{"compound": "bare α-Al2O3 (0001) substrate", "system": "surface Al atom (bonded to 3 O; level with the surface's top heavy atom; one of 7 alike)", "method": "r²SCAN ΔSCF on r²SCAN+rVV10 geometries", "remark": "its calibration, in a metal, may not carry over", "E_B(Al 2p3/2) (E_vac = 0, calibrated to one experimental line) [eV]": 79.04}